DFT results

r²SCAN+rVV10 run on Si(100)-(2×1) with the dangling bond of each dimer atom saturated by H, band of the Si-H stretch of SiH bonded to three Si (8 modes per cell), cell area 1.2 nm² finished: harmonic wavenumber of the band's lowest mode = 2152 cm-1, harmonic wavenumber of the band's highest mode = 2167 cm-1, harmonic wavenumber (as seen by a field normal to the surface) = 2167 cm-1, harmonic wavenumber (as seen by a field parallel to the surface) = 2154 cm-1